formula & case & theory & remark & result \\
\hline
(0001)-oriented crystalline SiO$_2$ (α-quartz) with 9.7 geminal surface hydroxyls per nm² & C atom (in C3H10N, which has no bond to the surface; bonded to 3 H and C) of reacted HNEtMe (turned into C3H10N (with H from the slab, with no bond to the surface)), 0.70 nm⁻² coverage & r2SCAN ΔSCF on r2SCAN+rVV10 geometries & not checked against measurements; other products may be lower & core-level C 1s binding-energy shift (relative to C bonded to 3 H and C in gaseous HNEtMe) 0.52 eV; initial-state part of the C 1s shift (relative to C bonded to 3 H and C in gaseous HNEtMe) 1.26 eV; final-state (screening) part of the C 1s shift (relative to C bonded to 3 H and C in gaseous HNEtMe) -0.74 eV \\
Ru(0001)-(2×2) with 0.25 ML of O in hcp sites & C atom (bonded to 3 H and Si; C-Si 1.87 Å; one of 3 alike) of intact adsorbed SiMe4, 0.99 nm⁻² coverage & r2SCAN ΔSCF on r2SCAN+rVV10 geometries & not checked against measurements; the hole is probably overscreened in this small cell & core-level C 1s binding-energy shift (relative to C bonded to 3 H and Si in gaseous SiMe4, after adding the adsorbate-free surface's work function) -0.71 eV; final-state (screening) part of the C 1s shift (relative to C bonded to 3 H and Si in gaseous SiMe4, after adding the adsorbate-free surface's work function) -1.42 eV \\
pristine p(2×2)-reconstructed Si(100) with buckled dimers & C atom (bonded to 2 H, C and Al; C-C 1.53 Å, C-Al 1.99 Å; one of 2 alike) of intact adsorbed AlEt3, 0.85 nm⁻² coverage & HSE06 ΔSCF on r2SCAN+rVV10 geometries & not checked against measurements; at best metastable, as a reacted form is lower & core-level C 1s binding-energy shift (relative to C bonded to 2 H, C and Al in gaseous AlEt3) -1.50 eV \\
hydroxylated m-HfO$_2$($\bar{1}$11) with terminal and bridging OH coverages of 2.3 and 2.3 nm⁻² & C atom (bonded to 3 F and C) of intact adsorbed CF3COOH, 0.76 nm⁻² coverage & r2SCAN ΔSCF on r2SCAN+rVV10 geometries & not checked against measurements; at best metastable, as a reacted form is lower; a bond of the surface opens & core-level C 1s binding-energy shift (relative to C bonded to 3 F and C in gaseous CF3COOH) -2.29 eV; initial-state part of the C 1s shift (relative to C bonded to 3 F and C in gaseous CF3COOH) -0.93 eV; final-state (screening) part of the C 1s shift (relative to C bonded to 3 F and C in gaseous CF3COOH) -1.36 eV \\